{"compound": "C3H5ClN2S", "space_group": "P2_1/c, #14", "method": "rVV10", "remark": "doubtful", "mean electron effective mass [m_e]": 4.62}
{"compound": "CH8N4O4Se", "space_group": "P-1, #2", "system": "in the CH8N4O4S lattice", "method": "rVV10", "mean electron effective mass [m_e]": 1.07}
{"compound": "C14H6Mn2O6", "space_group": "P-1", "system": "at 6 GPa", "method": "rVV10", "remark": "doubtful", "mean electron effective mass [m_e]": 4.21}
{"compound": "CaBeAsH", "space_group": "P3m1", "system": "on the lattice of CaBePH", "method": "PBEsol", "mean electron effective mass [m_e]": 0.65}
{"compound": "As5P", "system": "two-dimensional crystal, +3% in-plane biaxial strain", "method": "PBEsol", "remark": "doubtful: the gap is so narrow that the bands may be inverted", "mean electron effective mass [m_e]": 0.14}
{"compound": "C2H6Cl5TaS", "space_group": "Cmc21", "method": "rVV10", "remark": "doubtful", "mean electron effective mass [m_e]": 4.40}
{"compound": "Pb4CdS5", "space_group": "Immm", "method": "PBEsol", "mean electron effective mass [m_e]": 0.19}
{"compound": "36H-SiC", "space_group": "P3m1", "system": "+1.5% uniaxial strain along [0001]", "method": "HSE06", "mean electron effective mass [m_e]": 0.51, "experiment": "unstrained SiC (phase not stated): electron mass 0.6 m_e (mean value)"}